First-principles data

crystal, symmetry, method, result
Na₂UTiO₆, R3, DFT (r2SCAN), formation energy per atom -3.0 eV per atom
FeSi-type ruthenium monosilicide, P2₁3, "HSE06 with spin-orbit coupling where it matters, averaged at 300 K, over all directions", avg. mh* at the HSE06 level 1.21 mₑ